Simulation summary

| Compound | Space group | System | Method | Distance between P and its closest neighboring atom at the core, charge +1 [Å] | Löwdin atomic charge of P at the dislocation core (defect charge state +1) [e] | Distance of the lowest-energy site from the dislocation core centre, charge state +1 [Å] | Excess Voronoi volume, in the undecorated dislocation core, of the lowest-energy site for defect charge +1 [%] |
|---|---|---|---|---|---|---|---|
| SiC | P63mc | P on C's site at the Si core of the Frank partial of vacancy type, 4H polytype, Burgers vector 1/4[0001], line along ⟨11-20⟩, fault plane (0001), lowest core structure found, one defect per 12.3 Å of line | r2SCAN meta-GGA | 2.19 | -0.12 | 2.7 | 19.3 |